amorphous InGaZnO4 cooled from the melt at 270 K/ps, In atom (bonded to 5 O at 2.06 to 2.24 Å), defect-free, quenched sample 8 by HSE06 on r2SCAN geometries (remark: such values missed their lab check, which had only other elements; a learned potential made the glass; the sign means little, as η is near 1) => C_Q(¹¹⁵In) 100 MHz